Calculated properties

Task: estimate the HSE06 hybrid DFT result for Hf2TiNb3O9N3 (space group P21).
Answer: calculated band gap 3.48 eV

Task: estimate the HSE06 hybrid DFT result for W$_2$MoO$_9$ (space group P2).
Answer: calculated band gap 3.59 eV